Simulation summary

Cu2MgSiTe4 (I-42m) / PBEsol (remark: without LO-TO splitting) / highest zone-center phonon frequency 352 cm-1
Au2CdI4 (P-42m), on the lattice of Ag2CdI4 / r2SCAN (remark: without LO-TO splitting) / highest zone-center phonon frequency 136 cm-1
LaAgSi (I41md), on the lattice of LaZnSi / r2SCAN (remark: without LO-TO splitting) / highest zone-center phonon frequency 329 cm-1
Cd2Be3S3Se2 (R3m) / PBEsol (remark: without LO-TO splitting) / highest zone-center phonon frequency 608 cm-1
TaPt3 (Pm-3m) / PBEsol (remark: without LO-TO splitting) / highest zone-center phonon frequency 162 cm-1
Rb4H4TeSSe2 (Cm) / HSE12s (remark: without LO-TO splitting) / highest zone-center phonon frequency 2701 cm-1
TiW3 (Fm-3m) / PBEsol (remark: without LO-TO splitting) / highest zone-center phonon frequency 296 cm-1
InAl5N4Sb2 (R3) / PBEsol (remark: without LO-TO splitting) / highest zone-center phonon frequency 786 cm-1
ordered Rb0.5K2.5P (P3m1) / r2SCAN (remark: without LO-TO splitting) / highest zone-center phonon frequency 173 cm-1
ZnPSe2S (P-1) / MACE-MPA-0+D3(BJ) (machine-learned potential) (remark: without LO-TO splitting) / highest zone-center phonon frequency 529 cm-1
ordered ZnS0.5Se0.5 (P-4m2), at 4.5 GPa / LDA (remark: without LO-TO splitting) / highest zone-center phonon frequency 346 cm-1
NbSnS2Se2 (P-3m1) / r2SCAN+D3(BJ) (remark: without LO-TO splitting) / highest zone-center phonon frequency 367 cm-1
SbInSe2 (R3m), on the lattice of AlInSe2 / r2SCAN (remark: without LO-TO splitting) / highest zone-center phonon frequency 190 cm-1
Al7P2Sb5 (R3m) / PET-MAD-S 1.6+D3(BJ) (machine-learned potential) (remark: without LO-TO splitting) / highest zone-center phonon frequency 429 cm-1
Cu2PSe4 (I-42m) / SevenNet-l3i5 (machine-learned potential) (remark: without LO-TO splitting) / highest zone-center phonon frequency 368 cm-1
hexagonal YSi2, +1.2% shear strain between [0001] and [1-100] / vdW-DF-cx (remark: without LO-TO splitting) / highest zone-center phonon frequency 415 cm-1
BaMg2Cu2 (I4/mmm) / PBEsol (remark: without LO-TO splitting) / highest zone-center phonon frequency 249 cm-1
CsKBr2 (R-3m), at 1 GPa / PBEsol (remark: without LO-TO splitting) / highest zone-center phonon frequency 129 cm-1
α-GeTe (R3m), +1% uniaxial strain along [1-100] / MACE-MPA-0 (machine-learned potential) (remark: without LO-TO splitting) / highest zone-center phonon frequency 139 cm-1; vs expt.: unstrained GeTe (rhombohedral, R3m): highest zone-centre phonon = 123 cm⁻¹ (A1 mode, Raman)
NaCd2GaSe3S (Cm) / PBEsol (remark: without LO-TO splitting) / highest zone-center phonon frequency 333 cm-1
BaTa2Se6 (P-31m) / HSE06 (remark: without LO-TO splitting) / highest zone-center phonon frequency 234 cm-1
Ag2HgSnS2Se2 (Fmm2) / BEEF-vdW (remark: without LO-TO splitting) / highest zone-center phonon frequency 289 cm-1
LaOsSi3 (I4mm), -1% biaxial strain in the (001) plane / PBEsol (remark: without LO-TO splitting) / highest zone-center phonon frequency 410 cm-1
Ca2Pt5AuAl4 (Cmmm), +1.5% uniaxial strain along [001] / CHGNet 0.3.0 (machine-learned potential) (remark: without LO-TO splitting) / highest zone-center phonon frequency 316 cm-1